sodium zinc selenide Na2Zn2Se3 (C2/c); r2SCAN+rVV10; formation energy -1.03 eV/atom
intermetallic Mg3Au2In (Pmc21); DFT (r2SCAN); formation energy -0.47 eV/atom
tetragonal TlInTe2 (I4/mcm); r2SCANh; formation energy -0.53 eV/atom
BiTe2 (C2/m); rev-vdW-DF2; formation energy -0.13 eV/atom
C1 Ga24 Ge5 O48 (P1), NM calculation; r2SCANh; formation energy -1.98 eV/atom
CaCu12 (I4/mmm); DFT (r2SCAN); formation energy -0.03 eV/atom
uranium technetium nitride U2TcN2 (I4/mmm); DFT (r2SCAN); formation energy -1.17 eV/atom
intermetallic ZrMn4Al8 (I4/mmm); DFT (r2SCAN); formation energy -0.34 eV/atom
lanthanum indium telluride La2InTe (Cmcm); r2SCAN+rVV10; formation energy -1.25 eV/atom
yttrium sulfide Y4S3 (Cmmm); DFT (r2SCAN); formation energy -1.95 eV/atom
zinc aluminum telluride Zn3Al2Te6 (R3); hybrid DFT (HSE06); formation energy -0.59 eV/atom
Ag2 Ga2 S3 Se1 (C2); DFT (r2SCAN); formation energy -0.61 eV/atom